Calculated properties

Al4 In1 P2 Sb3 (Imm2, orthorhombic), under uniaxial strain of +1.5% in the [001] direction, other dimensions fixed / r2SCAN+rVV10 / directional harmonic mean hole mass ⟨1/m_h*⟩⁻¹: 0.228 m_0
Ru1 V5 (P4/mmm, tetragonal) / DFT (r2SCAN) / mean atomic volume: 13 Å^3/atom